First-principles data

crystal & space group & system & expt. & functional & remark & result \\
\hline
CrFeTe2 & P-3m1, trigonal & - & - & PBE & doubtful: it includes the strain energy of another functional's geometry & heat of formation 0.0 eV/atom \\
TiTaAl2 & Amm2, orthorhombic & neutral Ta vacancy (site 3 of 3), 24-atom cell & - & PBEsol & - & DOS near EF (about ±0.4 eV) 0.721 states/eV per atom \\
ZrTi2N3 & Immm, orthorhombic & - & - & PBE & - & bulk modulus K 258 GPa \\
Mo & - & (111)-cut slab, about 10 Å thick & - & PBEsol & - & work function φ 4.1 eV \\
TiVSi4 & F222, orthorhombic & - & - & PBE & - & DOS near EF (about ±0.2 eV) 0.328 states/eV per atom \\
HfTi2VO8 & Pm, monoclinic & neutral O vacancy (site 8 of 8), 24-atom cell & - & PBEsol & - & net μ_spin per cell 2 Bohr magnetons; largest atomic spin magnetic moment 0.676 Bohr magnetons \\
Fe3C & Pnma, orthorhombic & substitutional B on the C site, 12.5% B & - & optB88-vdW & - & DOS near EF (about ±0.4 eV) 0.959 states/eV per atom; DOS spin polarization near EF -5.20 %; net μ_spin per cell 39.54 Bohr magnetons; largest atomic spin magnetic moment 1.906 Bohr magnetons \\
Ta3SbO10 & Pm & N substituting for O (site 1 of 10), 10% N & - & PBE & - & length of lattice vector a 3.888 Å; b-axis length 3.883 Å; lattice parameter c 13.21 Å; average distance from the dopant site to its 2 nearest neighbors 2.051 Å; relative variation of the volume per atom 0.709 % \\
WMo & Pmmm & (001) surface, 4.4 Å film & - & PBE & - & work function φ 4.5 eV \\
KBiF6 & Ia-3, cubic & neutral K vacancy, 32-atom cell, from the pure elements & - & PBEsol+D3(BJ) & - & formation enthalpy 8.7 eV \\
ordered Hf0.25Zr0.75N & Pmmm, orthorhombic & - & - & SCAN & doubtful: it includes the strain energy of another functional's geometry & heat of formation -2.0 eV/atom \\
ordered NiGe0.25Si0.75 & Amm2, orthorhombic & - & - & r2SCAN & - & heat of formation -0.3 eV/atom \\
HfRuTiN3 & Imm2, orthorhombic & - & - & PBE & doubtful: it includes the strain energy of another functional's geometry & heat of formation -1.0 eV/atom \\
B2 FeCo & Pm-3m, cubic & - & ordered moment = 3 μB (B2, for Fe, ordered alloy, approximate value, polarised neutron diffraction) & PBEsol & - & DOS near EF (about ±0.2 eV) 0.760 states/eV per atom; average Fermi velocity 3.703 10⁵ m/s; DOS spin polarization near EF -59.31 %; largest atomic spin magnetic moment 2.714 Bohr magnetons \\
3R-MoS2 & R3m, rhombohedral & nanosheet, 3 layers & MoS2 (P63/mmc): electron affinity = 4 eV & rev-vdW-DF2 & doubtful & EA 4.5 eV \\
SnGeSb4Te8 & Cm, monoclinic & nanosheet, 1 layer & - & PBE+D3(BJ) & - & heat of formation -0.1 eV/atom \\
Zn6P3I2Br & P31m, trigonal & - & - & HSE06@PBE & - & theoretical bandgap 1.4 eV \\
ordered Si0.25Ge0.75C & - & nanosheet & - & PBE & - & VBM depth below vacuum 4.9 eV \\
MoRh & P-6m2 & (11-20) surface, 8.2 Å film & - & PBE & doubtful: it includes the strain energy of another functional's geometry & surface energy σ 2.7 J m⁻² \\
MgO & Fm-3m & (001) surface, 10.6 Å film & MgO (rocksalt, Fm-3m): electron affinity = 0.85 eV (300 K) & SCAN & - & EA 1.2 eV \\
WGeSi & Amm2, orthorhombic & neutral Ge vacancy (next to 2 Ge, 3 Si and 5 W), 24-atom cell & - & PBEsol & - & DOS near EF (about ±0.4 eV) 0.353 states/eV per atom \\
ordered Ge0.5Si0.5O2 & Cmmm, orthorhombic & (010) surface plane, 9.3 Å film & - & PBE & - & theoretical minimum direct band gap 1.833 eV \\
NbZr2TiSi4 & Pm, monoclinic & - & - & LDA & doubtful: it includes the strain energy of another functional's geometry & heat of formation -0.9 eV/atom \\
vulcanite (CuTe) & Pmmn & sheet, 3 layers & - & PBE+D3(BJ) & - & cleavage energy 0.7 J m⁻² \\
In5GaTe5Se & - & nanosheet & - & SevenNet-0 (machine-learned potential) & - & heat of formation -0.4 eV/atom \\
SrNiO2 & Cmcm & (001) surface, 3.7 Å film & - & PBEsol & - & work function φ 3.3 eV \\
Be2ZnCdO4 & Pm, monoclinic & neutral Zn-on-Cd antisite, 32-atom cell & - & PBE & - & theoretical largest energy gap near the Fermi level 1.644 eV; theoretical ε(lowest unoccupied) − ε(highest occupied) 1.644 eV \\
Ge3SiO8 & C2/m & neutral O vacancy (site 3 of 3), 36-atom cell & - & PBEsol & - & mean outward relaxation of the nearest neighbours around the defect 0.000 Å; maximum host-atom displacement 0.287 Å \\
HfVO4 & Cmmm, orthorhombic & (010) surface plane, 6.7 Å film & - & PBE & doubtful & DOS near EF (about ±0.2 eV) 0.304 states/eV per atom; DOS spin polarization near EF 100 % \\
HfZrSi2SeS & Imm2, orthorhombic & - & - & PBEsol & - & ρ 7.053 g/cc; mean NN distance 2.616 Å; length of lattice vector a 4.987 Å; b-axis length 4.988 Å; lattice parameter c 16.54 Å; average distance d_avg from Zr to the 9 nearest atoms 2.760 Å \\
brucite MgH2O2 & - & nanosheet, 3 layers & - & optB86b-vdW & - & orientationally averaged effective hole mass (harmonic average) 1.019 m_e \\
LiAlH4 & P-43m & (110) surface, 8.5 Å film & - & HSE06 & - & EA 2.6 eV \\